Compound; Space group; Functional; Remark; Alloy formation enthalpy from the I4̄ parent compounds Na₂CdSnTe₄ and Li₂CdSnTe₄ [meV per atom]
tetragonal SnCdLiNaTe₄; I4̄, #82; DFT (r2SCAN); doubtful: the cell and its end members may not have kept one structure; -1.419